Calculations on CaCu6O8 (Fm-3m) with DFT (r2SCAN) yield a mean Bader charge (Ca) of 1.58 e, a mean Bader charge (Cu) of 1.15 e and a mean Bader charge (O) of -1.06 e.

Calculations on FrSbCl4 (C2/m) with r2SCAN+rVV10 yield an electron mass (along b) of 0.78 m_e, an electron mass (at 20° from the normal to the ab plane) of 2.4 m_e and an electron mass (at 20° from a) of 11 m_e.

Calculations on Cs2YGaCl6 (P2_1/c) with r2SCAN+rVV10 yield an electrons per atom (filled shells, Cs 5p) of 6.0, a band centre from the valence band top (filled shells, Cs 5p) of -7.39 eV, an electrons per atom (filled shells, Y 4d) of 1.7, an electrons per atom (filled shells, Ga 4s) of 1.9, a band centre from the valence band top (filled shells, Ga 4s) of -2.46 eV and an electrons per atom (filled shells, Ga 4p) of 0.9.

With r2SCAN+rVV10, we obtain for K2Ag2ThS4 (C2/m) an electron mass (along b) of 0.59 m_e, an electron mass (at 17° from c) of 0.62 m_e and an electron mass (at 17° from the normal to the bc plane) of 1.7 m_e.